[PBEsol on HSE06 geometries] HfZrO4 (space group Pc), C on O's site next to Ta on Hf's site, polar orthorhombic phase, Hf and Zr in alternate (001) planes, charge 0, spin 1/2, on the O site with 2 Hf and 1 Zr at a mean 2.11 Å, about C1 symmetry, nucleus: Ta with 1 C at 1.97 Å and 6 O at 2.04 to 2.26 Å, part of the defect, 1.97 Å from the atom with the most spin (remark: transition-metal guests' couplings missed their lab check; this charge is never the stable one; the orbital term is left out, and may be large; the isotropic part lacks core polarization): tantalum-181 axial hyperfine constant (A∥ − a)/2 = -12.3 MHz